Calculated properties

According to HSE06, RuCo2NiPtAl5 (space group No. 38) (remark: doubtful: it includes the strain energy of another functional's geometry) has an excess enthalpy over a mechanical mixture of Amm2 RuCo2Ni2Al5 and Amm2 RuCo2Pt2Al5 of 39.90 meV atom⁻¹.